At the transition-state theory on rev-vdW-DF2//r2SCAN+rVV10 level, the reaction N-H* + Ru(EtCp)2 → N-Ru(EtCp)* + EtCpH (Ru(EtCp)2 = bis(ethylcyclopentadienyl)ruthenium) at a full inhibitor layer of acetic acid (bound by AcOH + NH2* → C2H3O2* + NH3; 4.3 per nm²) on amorphous Si3N4 with surface densities of 4.3 NH2 and 4.3 NH per nm² (1.16 nm² cell, gas at 10 Pa) (remark: not checked against measurements; a spectator ligand has slipped on or left its metal; its edge-sharing tetrahedra may be unusually reactive; one patch of a glass that a learned potential made; the slab has a lower form; with estimated vibrations) shows an Arrhenius activation energy at 250 °C, relative to the adsorbed state of 2.83 eV, a log10 of the first-order rate constant for reaction of the adsorbed species, in s⁻¹, at 250 °C of -14.3, a decadic logarithm of the reverse reaction rate constant, k in s⁻¹, at 250 °C of 7.3 and a log10 of the fraction of impinging molecules that react at 250 °C of -27.1. According to transition-state theory on rev-vdW-DF2//r2SCAN+rVV10, the reaction O-H* + Ru(acac)3 → O-Ru(acac)2* + Hacac (Ru(acac)3 = tris(acetylacetonato)ruthenium) at a full inhibitor layer of bis(dimethylamino)dimethylsilane (bound by SiMe2(NMe2)2 + H* → SiC4H12N* + C2H7N; 2.1 per nm²) on amorphous SiO2 surface with an OH density of 4.1 nm⁻² (1.45 nm² cell, gas at 10 Pa) (remark: not checked against measurements; crowded by its periodic images; one patch of a glass that a learned potential made; the slab has a lower form; with estimated vibrations) has an Arrhenius activation energy at 250 °C, relative to the adsorbed state of 3.38 eV and a log10 of the first-order rate constant for reaction of the adsorbed species, in s⁻¹, at 250 °C of -22.1. At the transition-state theory on HSE06-D3(BJ)//r2SCAN+rVV10 level, the reaction OH* + BuNH2 → C4H10N* + H2O (BuNH2 = butylamine) on amorphous Al2O3 surface with an OH density of 7.2 nm⁻² (1.11 nm² cell, gas at 10 Pa) (remark: r2SCAN+rVV10 missed its lab check on sticking probabilities; one patch of a glass that a learned potential made; the slab has a lower form) shows an Arrhenius activation energy at 250 °C, relative to the adsorbed state of 1.55 eV, a log10 of the first-order rate constant for reaction of the adsorbed species, in s⁻¹, at 250 °C of -2.0, a decadic logarithm of the reverse reaction rate constant, k in s⁻¹, at 250 °C of 9.7 and a log10 of the fraction of impinging molecules that react at 250 °C of -5.6. According to transition-state theory on r2SCAN+rVV10, the reaction HfCp(OMe)3 → C8H13HfO3* + H* (by C-H scission; HfCp(OMe)3 = (cyclopentadienyl)trimethoxohafnium) at a full inhibitor layer of acetylacetone (enol) (bound by Hacac → C5H7O2* + ½ H2; 2.5 per nm²), less one molecule per cell, on Ru(0001) (clean surface) (1.57 nm² cell, gas at 10 Pa) (remark: not checked against measurements; an unconfirmed saddle; other bonds change too; with estimated vibrations) has an Arrhenius activation energy at 250 °C, relative to the adsorbed state of 0.50 eV, a lg(A/s⁻¹) for the forward reaction of the adsorbed reactant, T = 250 °C of 13.1, a log10 of the first-order rate constant for reaction of the adsorbed species, in s⁻¹, at 250 °C of 8.3, a decadic logarithm of the reverse reaction rate constant, k in s⁻¹, at 250 °C of 9.6 and a log10 of the fraction of impinging molecules that react at 250 °C of -2.3. According to transition-state theory on rev-vdW-DF2//r2SCAN+rVV10, the reaction Hthd → C11H19O2* + H* (in which further bonds part too; Hthd = 2,2,6,6-tetramethyl-3,5-heptanedione (enol)) on bare W(110) (1.48 nm² cell, gas at 10 Pa) (remark: this method missed its lab check on sticking probabilities) has an Arrhenius activation energy at 250 °C, relative to the adsorbed state of 0.45 eV, a log10 of the first-order rate constant for reaction of the adsorbed species, in s⁻¹, at 250 °C of 8.6 and a log10 of the fraction of impinging molecules that react at 250 °C of 0.0. According to transition-state theory on rev-vdW-DF2//r2SCAN+rVV10, the reaction [C4H4N]* + HfCl4 → Cl* + [C4H4N]HfCl3* at a full inhibitor layer of pyrrole (bound by pyrrole → C4H4N* + ½ H2; 4.0 per nm²) on bare Cu(111) (1.48 nm² cell, gas at 10 Pa) (remark: not checked against measurements; an unconfirmed saddle; with estimated vibrations) has an Arrhenius activation energy at 250 °C, relative to the adsorbed state of 0.29 eV, a log10 of the first-order rate constant for reaction of the adsorbed species, in s⁻¹, at 250 °C of 10.3, a decadic logarithm of the reverse reaction rate constant, k in s⁻¹, at 250 °C of 1.3 and a log10 of the fraction of impinging molecules that react at 250 °C of -0.2. According to transition-state theory on HSE06-D3(BJ)//r2SCAN+rVV10, the reaction OH* + toluidine → C7H8N* + H2O (toluidine = p-toluidine) on amorphous HfO2 with 6.7 OH per nm² (1.19 nm² cell, gas at 10 Pa) (remark: r2SCAN+rVV10 missed its lab check on sticking probabilities; one patch of a glass that a learned potential made; with estimated vibrations) has an Arrhenius activation energy at 250 °C, relative to the adsorbed state of 1.02 eV, a log10 of the first-order rate constant for reaction of the adsorbed species, in s⁻¹, at 250 °C of 3.0, a decadic logarithm of the reverse reaction rate constant, k in s⁻¹, at 250 °C of 13.0 and a log10 of the fraction of impinging molecules that react at 250 °C of -5.2. According to transition-state theory on rev-vdW-DF2//r2SCAN+rVV10, the reaction Mo(NtBu)2(NMe2)2 → Mo(NtBu)2(NMe2)* + NMe2* (Mo(NtBu)2(NMe2)2 = bis(tert-butylimido)bis(dimethylamido)molybdenum) at a full inhibitor layer of bis(dimethylamino)dimethylsilane (bound by SiMe2(NMe2)2 → SiC4H12N* + C2H6N*; 1.1 per nm²), less one molecule per cell, on pristine TiN(100) (1.78 nm² cell, gas at 10 Pa) (remark: not checked against measurements; an unconfirmed saddle; with estimated vibrations) has an Arrhenius activation energy at 250 °C, relative to the adsorbed state of 1.69 eV, a log10 of the first-order rate constant for reaction of the adsorbed species, in s⁻¹, at 250 °C of -3.2, a decadic logarithm of the reverse reaction rate constant, k in s⁻¹, at 250 °C of -2.3 and a log10 of the fraction of impinging molecules that react at 250 °C of -0.1.